Calculated properties

## the reaction Rh(acac)3* + O* → Rh(acac)2* + CH3C(O)2CHC(CH3)O* on Rh(100), acac: acetylacetonate
optB88-vdW//rev-vdW-DF2 results
remark: this method puts whole depositions too far uphill
reaction energy (each species adsorbed separately): -1.05 eV

## W(110), with half a layer of O in threefold hollows (2×1), N atom (in C2H6N; bonded to 2 C, and to 2 W of the surface) of the adsorbed product of the step Ti(NMe2)4 → Ti(NMe2)3* + NMe2*, coverage 0.88 per nm²
PBEsol ΔSCF on r2SCAN+rVV10 geometries results
remark: not checked against measurements; the product may have lower forms
core-level N 1s binding-energy shift (relative to N bonded to 2 C and Ti in gaseous Ti(NMe2)4, after adding the adsorbate-free surface's work function): 0.86 eV

## a-Ga-Zn-O (cation ratio Ga:Zn = 1:1), O atom (bonded to 1 Ga and 3 Zn; 2.76 Å from the defect) at interstitial H (charge -1; as H on metal; nearest metals Zn at 1.7 Å, Zn at 1.7 Å, Zn at 2.8 Å, Zn at 3.1 Å and Ga at 3.2 Å)
r²SCAN results
remark: such values missed their lab check; a learned potential made the glass; usually not the lowest form at this charge
quadrupole coupling C_Q of ¹⁷O: 3.11 MHz
field-gradient asymmetry η: 0.73

## gas-phase abstraction Rh(MeCp)(chd) + F → Rh(cyclo[C(CH2)CHCHCHCH])(chd) + HF, chd: 1,3-cyclohexadiene
PBE0-D3(BJ)//ωB97X-D3(BJ) results
remark: the same calculation in ωB97M-V missed its lab check on activation energies
activation enthalpy at 298 K (from separated reactants, doublet path): -158.8 kJ/mol

## gaseous Cu(NH2)2, name: diamidocopper
G0W0@ωB97X-D3(BJ)//ωB97X-D3(BJ) results
remark: not checked against measurements
binding energy of occupied level 7 (counted from the highest, with levels of like energy grouped): 10.8 eV
binding energy of occupied level 8 (counted from the highest, with levels of like energy grouped): 11.1 eV
binding energy of occupied level 9 (counted from the highest, with levels of like energy grouped): 11.3 eV
binding energy of occupied level 10 (counted from the highest, with levels of like energy grouped): 11.6 eV
binding energy of occupied level 11 (counted from the highest, with levels of like energy grouped): 12.5 eV
binding energy of occupied level 12 (counted from the highest, with levels of like energy grouped): 12.6 eV

## (101) surface of α-cristobalite SiO2 bearing 2.4 trimethylsiloxy and 2.4 OH groups per square nanometer, N atom (in a molecule with no bond to the surface; bonded to 2 C and Si; one of 3 alike) of intact adsorbed SiH(NMe2)3, coverage 0.61 per nm²
PBEsol ΔSCF on r2SCAN+rVV10 geometries results
remark: its lab check passed, but had no case like this; one of several forms of this termination
core-level N 1s binding energy (from the vacuum level of the adsorbate-free surface, calibrated to one measured line): 403.58 eV

## A-type La2O3, nitrogen replacing oxygen next to nitrogen replacing oxygen (N_O–N_O), charge +1, spin 1/2, on the O site with 6 La at a mean 2.73 Å and the O site with 4 La at a mean 2.39 Å, about Cs symmetry, nucleus: N with 1 N at 1.36 Å and 3 La at 2.34 to 2.50 Å, part of the defect, 1.36 Å from the atom with the most spin
PBEsol on HSE06 geometries results
remark: this charge is never the stable one
isotropic ¹⁴N hyperfine coupling a: 4.49 MHz
axial ¹⁴N hyperfine coupling b (A∥ = a + 2b): 16.7 MHz
quadrupole coupling eQVzz/h of ¹⁴N: -3.77 MHz
net spin on the atom (in its Voronoi cell): 0.369 electrons

## ordered Hf0.5Zr0.5O2 (space group Pc, No. 7), sulfur replacing oxygen (S_O), on the O site with 2 Hf + 1 Zr neighbours at a mean 2.11 Å, net spin 0 μB at charge +4 and 1 μB at charge +3, in a metastable form at charge +4
r²SCAN results
remark: it has rearranged away from the named sites; one charge is never the lowest (negative U); the host also self-traps holes; from an extrapolated curve; such barriers missed their lab check, and real ones can be far lower
Marcus capture barrier (hole capture at charge +3): 0.10 eV

## RuF5* → RuF4* + F* on Ru(0001) already carrying 5.9 × 10¹⁴ CH3/cm², 1.02 nm² cell
harmonic transition-state theory on rev-vdW-DF2 results
remark: this method missed its lab check on clean surfaces' barriers; may be too fast, as any rise to the separated fragments isn't counted
log10 of the forward rate constant in s⁻¹ (200 °C): 5.7
log10 of the forward rate constant in s⁻¹ (300 °C): 7.0
log10 of the forward rate constant in s⁻¹ (400 °C): 7.9
log10 of the reaction probability per collision from the gas (300 °C, if the layer doesn't block it): 0.0

## 4H-SiC (space group P63mc, No. 186), boron replacing silicon next to magnesium replacing silicon (B_Si–Mg_Si), 4H polytype, charge +1, spin 1, on the quasi-cubic site of Si and the quasi-cubic site of Si, about C1 symmetry, nucleus: C with 3 Si at 1.85 to 1.87 Å and 1 Mg at 2.15 Å, with the most spin
DD-PBE0 on HSE06 geometries results
isotropic ¹³C hyperfine coupling a: 17.5 MHz
axial ¹³C hyperfine coupling b (A∥ = a + 2b): 21.2 MHz
net spin on the atom (in its Voronoi cell): 0.450 electrons

## α-Ge, gallium substitutional next to a silicon substitutional (Ga_Ge–Si_Ge), at the measured lattice, charge -1, C3v symmetry, local vibrational mode: the highest of 2, mainly a stretch of Ga-Si
PBEsol results
harmonic wavenumber (64-site cell, one k-point): 385 cm-1

## TS of the oxidative addition RhCl(CO)2(g) + HF(g) → RhHClF(CO)2(g), singlet path
ωB97X-D3(BJ) results
magnitude of the imaginary frequency: 814 cm-1
Cl-H distance (additional bond between the two reactants): 1.73 Å
Cl-H Mayer bond order (additional bond between the two reactants): 0.36
total Hirshfeld charge on the first reactant's atoms: 0.32 e

## perovskite BaZrO3 supercell of 8 formula units with 2 Zr replaced by Ta and 1 Ba removed, lowest arrangement found, stress-free, space group R-3m, pseudocubic axes a ≤ b ≤ c, single domain at 0 K and fixed strain
r2SCAN+rVV10 with PBEsol's Born charges and ε∞ results
remark: this method missed its lab check
mean static permittivity: 52.8
static permittivity along a: 52.8
static permittivity along b: 52.8
static permittivity along c: 52.8

## Si (space group Fd-3m, No. 227), Mo_Si at the extrinsic Frank partial, Burgers vector 1/3⟨111⟩, line along ⟨110⟩, fault plane (111), core structure: 5/7 ring, with every atom fourfold, one defect per 15.4 Å of line
dielectric-dependent r2SCAN hybrid on r2SCAN geometries results
remark: the same calculation in r2SCAN missed its lab check
binding energy to the dislocation (positive if they attract, charge 0): 1.38 eV

## reaction Al(dmap)(CH3)2* → Al(CH3)2* + dmap* on Al/Cu-terminated η2-CuAl(001) (axes b < c < a), dmap: 1-dimethylamino-2-propoxide
rev-vdW-DF2 results
remark: this method missed its lab check; the barrier may be too low, as DFT didn't follow the whole path
activation barrier from the adsorbed reactant: 1.04 eV
energy of the transition state relative to the gas-phase reactant: -0.87 eV

## (-111) crystal plane of beta-phase ZrF4, as a surface, ligand transfer F* + B(CH3)3 → CH3* + BF(CH3)2, which hands CH3 to a top Zr atom (originally bonded to 6 F), 1.80 nm² cell
transition-state theory on rev-vdW-DF2//r2SCAN+rVV10 results
remark: r2SCAN+rVV10 missed its lab check on barriers; a lower path may exist; the products lie above the transition state
log10 of the rate of crossing the barrier in s⁻¹ (from the gas at 1 Torr, per free site, 150 °C): -10.7
log10 of the rate of crossing the barrier in s⁻¹ (from the gas at 1 Torr, per free site, 250 °C): -8.7
log10 of the rate of crossing the barrier in s⁻¹ (from the gas at 1 Torr, per free site, 350 °C): -7.3
log10 of the rate constant of crossing the barrier in s⁻¹ (from the adsorbed state, 150 °C): -2.0
log10 of the rate constant of crossing the barrier in s⁻¹ (from the adsorbed state, 250 °C): 0.4
log10 of the rate constant of crossing the barrier in s⁻¹ (from the adsorbed state, 350 °C): 2.0

## C (space group Fd-3m, No. 227), sulfur substitutional next to a sulfur substitutional (S_C–S_C), in its lowest form at each charge
DD-r2SCAN results
relaxation volume (charge +2, Fermi level at the valence band top): 17.5 Å³
relaxation volume (charge +2, Fermi level at the conduction band bottom): 19.3 Å³
slope of the formation energy with tensile biaxial strain in the (001) plane (charge +2, Fermi level at the valence band top): -916 meV/%
slope of the formation energy with tensile strain under uniaxial stress along [110] (charge +2, Fermi level at the valence band top, minimum over orientations): -488 meV/%
slope of the formation energy with tensile strain under uniaxial stress along [110] (charge +2, Fermi level at the valence band top, maximum over orientations): -418 meV/%

## zirconium at the coincidence interface of rhodium (111) with silicon-terminated 3C-SiC(111), one solute atom per 0.75 nm², matched at 4:3 surface cells, rotated by 30°, SiC strained by 0.7% and 0.7%
r²SCAN results
remark: this method missed its lab check; an idealized interface, with no sites tried inside the SiC; the conductor would break within itself first; includes a transfer of charge that parted faces wouldn't have
Rice-Wang change in the work of separation per solute atom (negative if embrittling) (solute on the SiC fracture surface): 2.51 eV
change in the work of separation per area (solute on the SiC fracture surface): 0.54 J/m²

## zircon-type ZrSiO4, nitrogen replacing oxygen next to phosphorus replacing silicon (N_O–P_Si), charge +1, spin 1/2, about Cs symmetry
HSE06 results
net spin on all the N atoms: 0.84 electrons
net spin on all the O atoms: 0.16 electrons
net spin on all the P atoms: 0.01 electrons
net spin on all the Si atoms: 0.00 electrons
net spin on all the Zr atoms: -0.02 electrons

## a-In-Zn-O (cation ratio In:Zn = 1:5), defect-free
HSE06 ΔSCF on r2SCAN geometries results
remark: such values missed their lab check; a learned potential made the glass
change in the mean binding-energy difference O 1s less In 3d (relative to crystalline In2O3, mean over 6 quenched samples): -0.07 eV
change in the mean binding-energy difference O 1s less In 3d (relative to crystalline In2O3, lowest of 6 quenched samples): -0.16 eV
change in the mean binding-energy difference O 1s less In 3d (relative to crystalline In2O3, highest of 6 quenched samples): 0.01 eV
scatter (1σ) of the change in the mean binding-energy difference O 1s less In 3d (over 6 quenched samples): 0.06 eV
change in the mean binding-energy difference O 1s less Zn 2p (relative to crystalline ZnO, mean over 6 quenched samples): -0.42 eV
change in the mean binding-energy difference O 1s less Zn 2p (relative to crystalline ZnO, lowest of 6 quenched samples): -0.54 eV

## a-Ga-Zn-O (cation ratio Ga:Zn = 5:1), Ga atom (bonded to 4 O; 2.40 Å from the defect) at interstitial H (charge +1; as a hydroxyl; nearest metals Ga at 2.4 Å, Zn at 2.5 Å, Ga at 3.0 Å, Ga at 3.1 Å and Ga at 3.2 Å)
HSE06 on r2SCAN geometries results
remark: such values missed their lab check; a learned potential made the glass
quadrupole coupling C_Q of ⁷¹Ga: 13.0 MHz

## gaseous InMe2(NSi2H6), name: (disilylamido)dimethylindium
G0W0@ωB97X-D3(BJ)//ωB97X-D3(BJ) results
binding energy of occupied level 1 (counted from the highest, with levels of like energy grouped): 9.4 eV

## amorphous 5:1:3 indium-gallium-zinc oxide, O atom (bonded to 3 In and 1 Zn; 3.13 Å from the defect) at interstitial H (charge -1; as a hydroxyl; nearest metals In at 2.5 Å, In at 2.5 Å, Zn at 2.5 Å, In at 2.6 Å and In at 2.7 Å)
LAK on r2SCAN geometries results
remark: such values missed their lab check; a learned potential made the glass; it may ionize in a larger cell; metals trap two of the electrons, and in HSE06 such forms are almost never as stable as charge +1; includes a lasting rearrangement of the glass
quadrupole coupling C_Q of ¹⁷O: 1.84 MHz

## Mg adatom at a close-packed Ir(100) step
RPBE results
energy at the step's foot relative to the terrace: -0.280 eV